DFT results

EAM (force field) predicts that the AlAg₂(100) surface [C2/m] (14.8-Å-thick slab) has a specific surface energy of 1.1 J/m². optB88-vdW predicts that ZnCd₄Se₂Te₃ [Imm2] (remark: doubtful: it includes the strain energy of another functional's geometry) has a formation energy per atom of -0.5 eV/atom. DFT (r2SCAN) predicts that Ti8MoSi3C3 [Cm] (middle pair) (remark: doubtful: the reference from which the result counts may be unsound) has a binding energy Eb of the defect pair (negative for attraction) of -0.026 eV. MACE-MPA-0 (machine-learned potential) predicts that the In₂Ni₂Sr(110) surface [C2/m] (11.4-Å-thick slab) has a specific surface energy of 0.8 J/m². DFT (r2SCAN) gives a neutral vacancy on the molybdenum sublattice (site 1 of 4) in Mo₇Ti [P2/m] (calculated in a cell of 32 atoms) an avg. 1NN radial relaxation around the defect (+ outward, − inward) of -0.027 Å and a max. displacement of host atoms of 0.095 Å. MACE-MPA-0 (machine-learned potential) predicts that the CrLuO₄(110) surface [I4₁/amd] (4.9-Å-thick slab) has a specific surface energy of 0.8 J/m². MS-B86bl predicts that PtHfSe₃Te [C2/m] (remark: doubtful: it includes the strain energy of another functional's geometry) has a formation energy per atom of -0.7 eV/atom. TASK gives the AgYS₂(100) surface [C2] (10.0-Å-thick slab) a valence band maximum below the vacuum level of 6.3 eV.